Computed values

We ran PBE0-D3(BJ) on the gas-phase reaction SiH3I → SiH3 + I and found that its Si-I bond distance to the departing ligand in the reactant complex is 2.440 Å, its total Mayer-Wiberg bond order to the leaving ligand is 1.01, its relaxed force constant of the bond that breaks is 189 N/m, its net Bader charge on the leaving group in the reactant is -0.62 e and its electronic dissociation energy to unrelaxed fragments is 338 kJ mol⁻¹.